Calculated properties

GGA-PBEsol gives a silver substitutional on germanium in beta-germanium nitride (dopant: Ag, 5.56%) a total spin moment per cell of 1 μB and a largest atomic spin magnetic moment of 0.316 μB.

r²SCAN gives a silicon substitutional on phosphorus in monoclinic lithium barium phosphate (1 in every 6 substituted) a substitutional energy of 2.0 eV.

HSE predicts that Bi substituting for W in NbWMo6 (P4/mmm) (1 in 4) (remark: doubtful: it includes the strain energy of another functional's geometry) has a substitutional energy of 2.3 eV.

r²SCAN predicts that the (11-20) face of rhombohedral Pb2TaRuO6 (R-3, #148) (11.3 Å slab) has a net magnetization of 0.1 μ_B/atom.

GGA-PBEsol gives Ir2Cu3Al5 (C2/m) a computed band-gap energy of 0.0 eV.

GGA-PBEsol predicts that a hafnium substitutional on scandium (site 2 of 2) in tetragonal MgSc4Ag5 (P4/mmm, #123) (1 in every 16 substituted) has a substitutional energy of 0.8 eV.

RS-DDH gives monoclinic HfTiNi2Ge2 (Cm, #8) a computed band-gap energy of 0.7 eV.

PET-OMat-S (machine-learned potential) predicts that monoclinic Ca3RhCu (P21/m, #11) has a formation energy from the elements of -0.2 eV per atom.

r²SCAN predicts that a (11-20) film of Co3Cu (about 7 Å thick ({110} on the underlying cubic axes), with Pt for the outermost Cu) has a net magnetization of 1.4 μ_B/atom.

GGA-PBEsol predicts that the (010) face of orthorhombic BaIr2Sn2 (Fddd, #70) (8.6 Å slab) has a specific surface energy of 1.1 J/m^2.

r²SCAN predicts that a platinum substitutional on nickel in cubic Y12Ni6Sn (Im-3, #204) (1 in every 12 substituted) has a unit-cell edge length a of 9.752 Å, an average distance from the impurity site to the 7 nearest atoms of 2.825 Å and a relative change in volume per atom of 0.704 %.

r²SCAN+rVV10 predicts that a copper substitutional on lead in trigonal Pb2Bi2Se5 (P-3m1, #164) (1 in every 8 substituted) has a unit-cell edge length a of 4.190 Å, a lattice constant c of 16.84 Å, an average distance from the impurity site to the 6 nearest atoms of 2.906 Å and a relative change in volume per atom of -1.966 %.

HSE gives monoclinic CuAg3Zn2Si2S8 (C2, #5) a computed band-gap energy of 2.8 eV.

HISS gives a neutral C-on-Co antisite in MgRhCo2C (P4/mmm) (30-atom cell) (remark: doubtful: the run may have ended in a false, metastable or unconverged electronic or spin state) a DOS near EF (about ±0.4 eV) of 0.188 states/eV per atom, a spin polarization near the Fermi level of 8.60 %, a total spin moment per cell of 17.45 μB and a largest atomic spin magnetic moment of 1.817 μB.

r²SCAN predicts that the (100) face of orthorhombic Ti7Rh (Immm, #71) (7.7 Å slab) has a specific surface energy of 2.1 J/m^2.

r²SCAN predicts that Ba2Ru2AsP (Imma) has a mean atomic volume of 28 Å^3/atom.

HSE gives a neutral titanium vacancy defect (site 7 of 9) in orthorhombic Ti13Si3 (Pmm2, #25) (supercell of 32 atoms, under silicon-rich conditions) (remark: doubtful: it includes the strain energy of another functional's geometry) a defect formation energy of 1.2 eV.

N12 predicts that a gadolinium substitutional on tantalum in double perovskite strontium aluminum tantalate (Fm-3m, #225) (1 in every 4 substituted) has a total spin moment per cell of 5 μB and a largest atomic spin magnetic moment of 6.537 μB.

r²SCAN+rVV10 gives an isolated sheet of monoclinic PbGe2Br6 (C2/m, #12) (1 layer thick) a ⟨dNN⟩ of 2.828 Å, a vertical height h between the lowest and highest atoms of 3.455 Å, a unit-cell edge length a of 4.096 Å and a cell parameter along the b axis of 21.48 Å.

TM gives a manganese substitutional on cobalt (site 1 of 3) in monoclinic Ir3Co4Ag (P2/m, #10) (1 in every 16 substituted) a DOS near EF (about ±0.4 eV) of 1.132 states/eV per atom, a spin polarization near the Fermi level of -31.11 %, a total spin moment per cell of 34.23 μB and a largest atomic spin magnetic moment of 3.324 μB.

GGA-PBEsol gives monoclinic Au2SnBi2 (P21/m, #11) (remark: without LO-TO splitting) a highest Γ-point phonon frequency of 146 cm^-1.

GGA-PBEsol predicts that a gold substitutional on rhodium in tetragonal CaRh2P2 (I4/mmm, #139) (1 in every 10 substituted) has a DOS near EF (about ±0.4 eV) of 0.494 states/eV per atom.

GGA-PBEsol predicts that a neutral oxygen vacancy defect (3-fold site) in tetragonal MnHfAs2O8 (I-4m2, #119) (36-atom cell, μi = μi(pure element)) (remark: not the ground state) has a defect formation energy of 2.2 eV.

WC predicts that Rb2KCu3AsP (R3m) (remark: doubtful: it includes the strain energy of another functional's geometry) has a formation energy from the elements of -0.2 eV per atom.

r²SCAN predicts that a sodium substitutional on calcium in a sheet of CaTlBr3 (1 in every 6 substituted) has a total spin moment per cell of 1 μB and a largest atomic spin magnetic moment of 0.255 μB.

PBE0-1/3 gives orthorhombic PdF4 (palladium tetrafluoride) (Fdd2, #43) a computed width of the largest electronic gap close to EF of 4.741 eV and a computed E_gap (HOMO-LUMO) of 4.741 eV.

r²SCAN predicts that the (100) face of tetragonal VSiSb (P4/nmm, #129) (5.3 Å slab) has a ⟨dNN⟩ of 2.585 Å, a slab thickness d between the centres of the outermost atoms of 3.829 Å and a minimum distance between any two atoms of 2.472 Å.

HSE predicts that Ir3Rh2 (I4/mmm) (remark: doubtful: it includes the strain energy of another functional's geometry) has a formation energy from the elements of 0.0 eV per atom.

HSE predicts that trigonal CsRbMgFeH6 (P3m1, #156) has a mass per unit volume of 3.199 g cm⁻³, a ⟨dNN⟩ of 1.949 Å, a unit-cell edge length a of 6.173 Å, a lattice constant c of 4.791 Å, a Rb–neighbour distance averaged over the 9 closest atoms of 3.037 Å and a Cs–neighbour distance averaged over the 9 closest atoms of 3.107 Å.

MACE-MPA-0 (machine-learned potential) gives orthorhombic Cu3Ag2Zn (Cmmm, #65) a mean atomic volume of 14 Å^3/atom.

GGA-PBEsol predicts that monoclinic Na3AgAl2B2S8 (C2, #5) has an electron band mass of 0.29 m_0.

GGA-PBEsol predicts that the (110) face of tetragonal VW2Si6 (I4/mmm, #139) (6.7 Å slab) has an electron work function of 4.3 eV.